Q: What does r²SCAN+rVV10 give for Ta2Se [#129]?
A: The single-axis rms displacement u_rms (Ta, 0 K) is 0.028 angstrom and the single-axis rms displacement u_rms (Se, 0 K) is 0.038 angstrom.